Computed values

[rev-vdW-DF2] Os on Mo's site in free-standing monolayer 2H-MoS2 (remark: a lower bound, as the guest's own compounds aren't counted; not checked against measurements): formation energy when neutral (Mo-rich, with Os from hcp Os) = 3.32 eV, formation energy when neutral (S-rich, with Os from hcp Os) = 0.65 eV
[HSE06] Ag on W's site in free-standing monolayer 2H-WSe2 (remark: not checked against measurements): formation energy when neutral (from fcc Ag and bcc W) = 5.81 eV
[r2SCAN+rVV10] Ge_S defect in a free-standing 2H-WS2 monolayer (remark: a lower bound, as the guest's own compounds aren't counted; not checked against measurements): formation energy when neutral (W-rich, with Ge from diamond-structure Ge) = 2.52 eV, formation energy when neutral (S-rich, with Ge from diamond-structure Ge) = 3.80 eV